Simulation summary

Within r2SCAN+rVV10, CrBr2 (P-3m1) (at 3 GPa) (remark: doubtful: it includes the strain energy of another functional's geometry) is found to have an enthalpy difference with respect to the C2/m structure of 50.87 meV per atom.

Al2O3 (aluminum oxide) (R3m) (at 7.5 GPa) was studied in DFT (PBEsol), where its enthalpy difference with respect to the C2/m structure equals 56.02 meV per atom.